DFT-PBEsol gives a neutral Au interstitial in MnAu14Ge (Amm2) (32-atom cell, from the pure elements) a defect formation enthalpy ΔHf of 2.1 eV. DFT-PBEsol gives a neutral Rh vacancy (4-fold site) in Ba2Rh3IrSn4 (P-4m2) (30-atom cell) an electronic density of states near the Fermi level (within about 0.4 eV) of 0.615 states/eV per atom.